Computed values

monolayer-H-terminated 4H-SiC(000-1), one H per surface C atom, after adsorbing 2.0 HF per nm², 0.98 nm² cell by r²SCAN+rVV10 (remark: a rebuilt layer, which a real surface needn't reach; from a provisional projection; on the hexagonally stacked one of this polytype's two terraces) → ⟨ICOHP⟩ of intact Si–C back bonds, before modification, surface Si sites taking up 1 added F -7.27 eV, average Si-C back-bond ICOHP after surface modification (unbroken bonds, surface Si with 1 added F) -7.41 eV
diamond(100)-(2×1) with one H per dimer atom, HF coverage 2.0 nm⁻², 1.01 nm² cell by r²SCAN+rVV10 (remark: a rebuilt layer, which a real surface needn't reach; from a provisional projection) → avg. ICOHP (C–C back bonds, intact), before modification, surface C binding 1 added F -10.07 eV, post-modification mean ICOHP of surviving C-C back bonds at surface C bonded to 1 added F -10.39 eV